Simulation summary

PBE+D3(BJ) run on MoReS3Se in P3m1, -1.5% biaxial strain in the (0001) plane finished: strain normal to the (0001) plane = 1.239 %